GeO₃Sr₄ (space group Cmcm) by r2SCAN meta-GGA → total magnetic moment per atom 0.00 μ_B/atom
SrLa3MgCoO8 (space group Cm) by r²SCAN+U → total magnetic moment per atom 0.14 μ_B/atom
As₂Zr₃ (space group Pnma) by r2SCAN meta-GGA → total magnetic moment per atom 0.00 μ_B/atom
orthorhombic perovskite H₃MgNa by r2SCAN meta-GGA → total magnetic moment per atom 0.00 μ_B/atom
In2SeS2 (space group R3m) by r²SCAN+rVV10 → total magnetic moment per atom 0.00 μ_B/atom
Na2LiBa4AgTe4F4 (space group P-4m2) by r²SCAN+rVV10 → total magnetic moment per atom 0.00 μ_B/atom
Al₇N₆O₂Rb (space group I-4m2) by r²SCAN+rVV10 → total magnetic moment per atom 0.00 μ_B/atom
Ag2HgGeS4 (space group Pc) by HSE06 hybrid DFT → total magnetic moment per atom 0.00 μ_B/atom
CoO₃V (space group P-1) by r²SCAN+U → total magnetic moment per atom 0.00 μ_B/atom
ClLa₂MgO₅Y (space group Pcca) by r²SCAN+rVV10 → total magnetic moment per atom 0.00 μ_B/atom
Ba₂Pt (space group P4₂/mnm) by r2SCAN meta-GGA → total magnetic moment per atom 0.00 μ_B/atom
MnRh₂SbZn (space group P3m1) by r2SCAN meta-GGA (remark: the magnetic order is undecided) → total magnetic moment per atom 0.79 μ_B/atom
Si2C (space group P42/ncm) by r2SCAN meta-GGA → total magnetic moment per atom 0.00 μ_B/atom
B₂HfTa₂ (space group P4₂/mnm) by r2SCAN meta-GGA → total magnetic moment per atom 0.00 μ_B/atom
Cu₅Sc₃ (space group P-62m) by r2SCAN meta-GGA → total magnetic moment per atom 0.00 μ_B/atom
MoNb₅Sb₂ (space group P4₂/nnm) by r2SCAN meta-GGA → total magnetic moment per atom 0.00 μ_B/atom